CdHgSTe [R3m], -2.4% biaxial strain in the (10-10) plane; DFT-PBEsol; min. optical phonon freq. at Γ (imag. as negative): 12.80 1/cm
HfZr3Ge2N2 [P3m1]; DFT-r2SCAN; formation energy: -1.26 eV atom⁻¹
Al2BiPTe4 [P2/m]; DFT-PBEsol; min. optical phonon freq. at Γ (imag. as negative): -122.4 1/cm
Ta2CrRu intermetallic [Fm-3m]; r²SCAN+SOC; density of electronic states g(E) within roughly 0.2 eV on either side of the Fermi level: 0.238 states/eV per atom
SrSn2Bi intermetallic [P4/mmm]; DFT-r2SCAN; mean atomic volume: 29.9 Å^3/atom
indium bismuth sulfide InBiS2 [P2/c]; DFT (LDA); density of electronic states g(E) within roughly 0.2 eV on either side of the Fermi level: 0.135 states/eV per atom
Li5Pd [P-62m], on the lattice of Mg5Pd; DFT-r2SCAN; min. optical phonon freq. at Γ (imag. as negative): 70.43 1/cm
magnesium zinc oxide Mg3ZnO4 [Pmm2], biaxial ε∥ = -1.5%, (001) plane; PET-OMat-S (machine-learned potential); elastic strain energy: 2.856 meV/atom; ⟨σ∥⟩ (tension positive): -2.695 GPa
CdSbP [C2], +1.5% uniaxial strain along [100], other dimensions held; MACE-MPA-0 (machine-learned potential); min. optical phonon freq. at Γ (imag. as negative): 37.63 1/cm
chromium monosulfide [P6_3/mmc]; DFT-HSE06 (remark: not the ground state); net spin moment: 2.00 μB per atom
titanium lithium antimonide Ti2LiSb3 [P-4m2], fixed Ti2ZnSb3 cell; OFR2; density of electronic states g(E) within roughly 0.2 eV on either side of the Fermi level: 0.675 states/eV per atom
Mg2Ge2PBiAs2 [C2]; vdW-DF-cx; enthalpy of mixing ΔH_mix from the C2 end members Mg2Ge2PAs3 and Mg2Ge2PBi3: 9.975 meV/atom